Crystal, Method, Remark, Fraction of O atoms with coordination number 2 [%], Fraction of O atoms with coordination number 3 [%], Fraction of O atoms with coordination number 4 [%], Fraction of O atoms with coordination number 5 [%]
amorphous Sn-Zn oxide (Sn:Zn = 1:2), r2SCAN, a learned potential made the glass; not checked against measurements, 1, 44, 54, 1